{"compound": "amorphous InGaZnO4 generated with a cooling rate of 3 K/ps", "system": "Zn atom (bonded to 4 O; 2.29 Å from the defect) at interstitial H (charge -1; as a hydroxyl; nearest metals Zn at 2.3 Å, Zn at 2.5 Å, In at 2.6 Å, In at 2.6 Å and Ga at 3.0 Å)", "method": "HSE06 on r²SCAN geometries", "remark": "such values missed their lab check; a learned potential made the glass; it may ionize in a larger cell; metals trap two of the electrons, and in HSE06 such forms are almost never as stable as charge +1", "quadrupole coupling C_Q of ⁶⁷Zn [MHz]": 21.5}